Calculations on C$_{3}$MoTi$_{3}$ in No. 63 with r2SCAN, from the Fermi surface yield a mean plasma frequency of 2.94 eV.
With r2SCAN, from the Fermi surface, we obtain for LiTiO2 in I41/amd a mean plasma frequency of 2.72 eV.
Calculations on Al$_{2}$CGa in No. 164 with r2SCAN, from the Fermi surface yield a mean plasma frequency of 6.26 eV.
With r2SCAN, from the Fermi surface, we obtain for CGaZr$_{2}$ MAX phase a mean plasma frequency of 3.93 eV.
With r2SCAN, from the Fermi surface, we obtain for ordered Hf$_{1.5}$Zr$_{0.5}$C in No. 166 a mean plasma frequency of 3.51 eV.
With r2SCAN, from the Fermi surface, we obtain for Au$_{4}$Pt in No. 166 a mean plasma frequency of 7.38 eV.
Calculations on Cu$_2$BN in #160 with r2SCAN, from the Fermi surface yield a mean plasma frequency of 5.48 eV.
With r2SCAN+rVV10, from the Fermi surface, we obtain for Bi$_{3}$SbSn$_{6}$ in No. 160 a mean plasma frequency of 7.08 eV.
With r2SCAN, from the Fermi surface, we obtain for Al$_{3}$Ge in No. 63 a mean plasma frequency of 6.43 eV.
Calculations on RbHgZnF6 in P42/mmc with r2SCAN, from the Fermi surface yield a mean plasma frequency of 2.66 eV.
Calculations on KO$_{4}$Sb$_{2}$ in No. 227 with r2SCAN+rVV10, from the Fermi surface yield a mean plasma frequency of 0.50 eV.
With r2SCAN, from the Fermi surface, we obtain for CsHf2Zr4As4Te4 in P2/m a mean plasma frequency of 2.70 eV.